crystal; space group; system; theory; result
B2 RhGa; Pm-3m; (111) surface, ending in half a plane of Ga over Rh; r²SCAN; surface energy γ 1.65 J m-2
NbO2; I41/a; (100) surface, ending in O over O and Nb, from the bulk band edges; HSE; valence band maximum below the vacuum level 5.63 eV
(0 0 1)-oriented stannite-type Cu2CdSnS4 surface; -; terminated by half a plane of Cu over 2 S, from the bulk band edges; HSE; electron affinity 4.45 eV
Sr2CaWO6; P2_1/c, monoclinic; Li at the Ca position (Li_Ca); HSE; "charge-state transition level (-/+) referenced to the VBM 1.02 eV; charge-state transition level (-/+) under the CBM 3.61 eV"